Calculated properties

Crystal	Space group	Case	Method	Remark	Result
hexagonal VAu3	P6_3/mmc, hexagonal	-	PBEsol+DMFT	not the ground state	maximum dynamically screened moment of a d shell in the paramagnetic state 3.014 μB; highest instantaneous on-site magnetic moment of the d electrons 3.256 μB
orthorhombic ordered Hf0.5Zr1.5N2O	Amm2, orthorhombic	-	mTASK	-	calculated electronic band gap 2.63 eV
ZrNiZn3	P-1	Cd substituting for Zn (6-fold site), 1 in 18	BEEF-vdW	-	near-Fermi-level density of states (DOS, window half-width ≈ 0.4 eV) 0.578 states/eV per atom
Rh3In4	R-3m	(0001) surface, 14.5 Å film	vdW-DF-cx	doubtful: it includes the strain energy of another functional's geometry	γ_surf 1.19 J/m²